First-principles data

When Y$_2$ZnNiSe$_5$ in Cmc2$_1$ is calculated with r2SCAN+rVV10, the largest atomic moment is 1.38 μB, the magnetisation is 0.00 T and the lead of parallel spins over the best other order is -18 meV per magnetic atom.
We ran r2SCAN on Ga$_2$NbO$_5$ in P$\bar{1}$ (remark: the magnetic order is undecided) and found that its largest atomic moment is 0.05 μB, its magnetisation is 0.01 T, its size of the spin polarisation at Fermi level is 10 % and its lead of parallel spins over the best other order is 1 meV per magnetic atom.
We ran r2SCAN on Mo$_2$SiO$_6$ in P2$_1$/c and found that its largest atomic moment is 0.28 μB and its magnetisation is 0.00 T.
When Nb$_{15}$Fe$_{16}$Sb$_{16}$ in I$\bar{4}$3m is calculated with PBEsol (remark: the magnetic order is undecided), the largest atomic moment is 0.46 μB, the magnetisation is 0.00 T, the size of the spin polarisation at Fermi level is 0.00 % and the lead of parallel spins over the best other order is -1 meV per magnetic atom.
We ran r2SCAN on LiNbO3-type manganese metastannate and found that its largest atomic moment is 4.11 μB, its magnetisation is 0.00 T and its lead of parallel spins over the best other order is -32 meV per magnetic atom.
When Rh$_2$CCl$_2$ in P$\bar{3}$m1 is calculated with r2SCAN (remark: the magnetic order is undecided), the largest atomic moment is 0.39 μB, the magnetisation is 0.15 T, the size of the spin polarisation at Fermi level is 38 % and the lead of parallel spins over the best other order is 0.0 meV per magnetic atom.
We ran r2SCAN on Ru$_3$IrO$_8$ in Immm and found that its largest atomic moment is 0.66 μB, its magnetisation is 0.05 T, its size of the spin polarisation at Fermi level is 6 % and its lead of parallel spins over the best other order is -11 meV per magnetic atom.
We ran r2SCAN on Ag$_4$RuO$_5$ in C2/c and found that its largest atomic moment is 1.28 μB, its magnetisation is 0.00 T, its size of the spin polarisation at Fermi level is 0.00 % and its lead of parallel spins over the best other order is -36 meV per magnetic atom.
When Mn$_4$Rh$_4$C in I4/mmm is calculated with r2SCAN, the largest atomic moment is 4.08 μB, the magnetisation is 0.10 T, the size of the spin polarisation at Fermi level is 2 % and the lead of parallel spins over the best other order is -123 meV per magnetic atom.
We ran r2SCAN+U on SrTi$_3$O$_4$ in Cmcm and found that its largest atomic moment is 0.59 μB and its magnetisation is 0.00 T.
When LaV$_3$O$_6$ in P4$_2$ is calculated with r2SCAN+U (remark: the magnetic order is undecided), the largest atomic moment is 1.59 μB, the magnetisation is 0.00 T and the lead of parallel spins over the best other order is 0.0 meV per magnetic atom.
We ran r2SCAN+rVV10 on VCu$_3$P$_2$ in R$\bar{3}$m and found that its largest atomic moment is 1.83 μB, its magnetisation is 0.00 T, its size of the spin polarisation at Fermi level is 0.00 % and its lead of parallel spins over the best other order is -59 meV per magnetic atom.